Calculated properties

| compound | space group | method | remark | highest-frequency Γ mode without LO–TO splitting [cm-1] |
|---|---|---|---|---|
| AuAg₆Zn₂ | C2/m | PBEsol | without LO-TO splitting | 191 |
| YScSb2 | P-3m1 | MACE-MPA-0 (machine-learned potential) | without LO-TO splitting | 216 |
| Cs₂TeO₂F₄ | C2/m | SevenNet-l3i5 (machine-learned potential) | without LO-TO splitting | 789 |
| Zr₂NbCN₂ | I4/mmm | PBEsol | without LO-TO splitting | 636 |
| Zr₄TiIn₃ | I4/mmm | PBEsol | without LO-TO splitting | 211 |
| Zr3PtCu2Al3 | P-62m | EAM (force field) | doubtful: it relaxed to a cell whose proportions differ from the given one's by over 8%; without LO-TO splitting | 336 |
| V2WMo2 | R-3m | PBEsol | without LO-TO splitting | 281 |
| Zr₂TiZn₃ | P4/mmm | PET-MAD-S 1.6 (machine-learned potential) | without LO-TO splitting | 217 |